Calculated properties

r2SCAN+rVV10 gives monoclinic Cu$_{2}$MoO$_{6}$ (C2/m) (remark: the magnetic order is undecided) a net magnetization of 0.0 μB per atom.

r2SCAN gives orthorhombic ZnSc$_{2}$S$_{4}$ (Pnma) a net magnetization of 0.0 μB per atom.

r2SCAN predicts that Zn2ZrO4 (Pc) has an atomic volume of 12 Å³/atom.

optB86b-vdW gives trigonal Mg$_{2}$Ti (P-3m1) a net magnetization of 0.0 μB per atom.

HSE06 predicts that orthorhombic Hg$_{2}$W$_{9}$O$_{27}$ (Cmc2$_{1}$) has a computed bandgap of 0.9 eV.

r2SCAN gives orthorhombic CaRhAl (Cmcm) an E$_{form}$ of -0.7 eV per atom.

r2SCAN predicts that CrB2 (P63/mmc) has a density ρ of 5.23 g/cm^3, an E$_{compound}$ − E$_{competing}$ phases of 22 meV atom⁻¹, an energy of cohesion of 5.62 eV per atom and a DOS at the Fermi level of 0.32 per eV per atom. When CrB2 (P6/mmm) is measured, the density is 5.15 g/cm³.

r2SCAN+rVV10 gives the (100) surface of tetragonal MgBeTe$_{2}$ (I-42d) a specific surface energy of 0.7 J m-2.